First-principles data

Calculations on the reaction O-H* + ZnMe2 → O-ZnMe* + CH4 (first ligand exchange) on hydroxylated monoclinic HfO2(-111), with 2.3 terminal OH and 2.3 bridging OH per nm² (1.31 nm² cell) with r2SCAN+rVV10 (remark: the reference surface relaxed to a lower form) yield a length of the newly formed Zn–O bond in the product of 1.94 Å.
With r2SCAN+rVV10, we obtain for the reaction O-H* + ZnEt2 → O-ZnEt* + C2H6 (first ligand exchange) on Si0.5Ge0.5(100), each dimer Si-OH/Ge-H, with the orientation alternating between the two sides of the row (cell cross-section 1.22 nm² parallel to the surface) (remark: one random arrangement of the alloy) a Zn-O bond length of the newly formed bond in the product of 1.78 Å.